Computed values

GaAs (#216), ordered Zn-for-Ga substitution (1 per 8 Ga sites), Ga7ZnAs8 (F-43m), uncharged cell, pure shear stress on (111) along [11-2], other stresses zero by RPBE (remark: not checked against measurements; earlier instabilities weren't tested) → ideal shear strength (first peak of the true stress) 5.05 GPa, engineering shear strain at the peak stress 35 %, change in the ideal shear strength from the pure host's -4.7 %
the reaction Co(Cp)* → Co(cyclo[CCHCHCHCH])* + H* on Co/Si-terminated CoSi(100) precovered with 13.7 Si per nm², 1.17 nm² cell by harmonic transition-state theory on r²SCAN+rVV10//rev-vdW-DF2 (remark: the same calculation in rev-vdW-DF2 missed its lab check on clean surfaces' barriers; the surface itself rearranges; the slab's lower magnetic state isn't used) → log10 of the backward rate constant in s⁻¹ (300 °C, per site at unit coverages) -5.4
[TeCl4(H2O)2] in water, octahedral, S = 0 by ωB97M-V/SMD//B3LYP-D4 with 12 explicit outer waters → total intrinsic atomic orbital charge on the outer waters 0.18 e
the gas-phase dissociative ionization e⁻ + InMe2(NCO) → InMe2 + NCO⁺ + 2 e⁻ by ωB97M-V//ωB97X-D3(BJ) (remark: not checked against measurements) → thermochemical threshold energy at 0 K 15.85 eV
free pair of neutral rubidium and technetium atoms, lowest-energy state found, zero impact parameter, as a function of c.m. collision energy by scalar-relativistic MP2 (remark: not checked against measurements) → distance of closest approach (at 3000 eV) 0.4646 Å
clean Co(0001), reaction AlMe2(OiPr) → AlCH3* + CH3* + C3H7O* (in which further bonds part too; AlMe2(OiPr) = isopropoxodimethylaluminium), 0.84 nm² supercell by RPBE//r²SCAN+rVV10 (remark: not checked against measurements; other bonds change too) → reaction energy (from the separated reactants to the adsorbed products) 0.12 eV
In-Ga-Zn oxide (amorphous, 5:1:6 metal atomic ratio), In atom (bonded to 5 O; to 6 O without the defect; 3.25 Å from the defect) at interstitial H (charge -1; as H on metal; nearest metals In at 1.9 Å, In at 1.9 Å, In at 2.8 Å, Zn at 3.0 Å and Zn at 3.2 Å) by LAK on r²SCAN geometries (remark: such values missed their lab check, which had only other elements; a learned potential made the glass; usually not the lowest form at this charge) → quadrupole coupling C_Q of ¹¹⁵In -337 MHz
In-Ga-Zn oxide (amorphous, 2:1:1 metal atomic ratio), O atom (bonded to 3 In and 1 Zn; 3.12 Å from the defect) at an O vacancy holding one H (charge -1; as H on metal; the missing O was bonded to 3 In and 1 Zn; nearest metals Zn at 1.9 Å, In at 2.2 Å, In at 2.2 Å, In at 2.8 Å and Zn at 3.5 Å) by r²SCAN (remark: such values missed their lab check; a learned potential made the glass; it may ionize in a larger cell; metals trap two of the electrons, and in HSE06 such forms are almost never as stable as charge +1) → quadrupole coupling C_Q of ¹⁷O 1.95 MHz, field-gradient asymmetry η 0.67